Simulation summary

Al₃PAsSb (010) [Cm], film thickness 8.2 Å
functional: DFT (PBE)
ionisation energy: 5.17 eV

rock-salt CdS [Fm-3m], neutral Cd-on-S antisite, 32-atom cell
functional: DFT (PBEsol)
average outward relaxation of the first-neighbor shell around the defect: 0.153 Å
largest host-atom relaxation distance: 0.153 Å

scandium indium nitride (Sc₂InN₃) [P3̄m1]
functional: DFT (PBE)
volume per atom: 12.0 A^3/atom

fcc scandium
functional: DFT (PBEsol)
density of electronic states g(E) within roughly 0.4 eV on either side of the Fermi level: 1.795 states/eV per atom
polycrystalline shear modulus in the Voigt-Reuss-Hill approximation: 25.75 GPa
modulus of elasticity (Hill average): 66.74 GPa
elastic constant C11: 74.22 GPa
elastic constant C12: 44.75 GPa
elastic constant C44: 37.41 GPa
lab value: Sc (hcp, P63/mmc): Young's modulus 75.5 GPa; Sc (hexagonal, P63/mmc): shear modulus 29.1 GPa